DFT results

We ran MACE-MPA-0+D3(BJ) (machine-learned potential) on WIn₅AlO₁₂ [P1] and found that its volume per atom is 12.1 Å³/atom.

When Ru₃AlHf₂ [P-3m1] is calculated with GGA-PBEsol, the bulk modulus B0 is 218 GPa.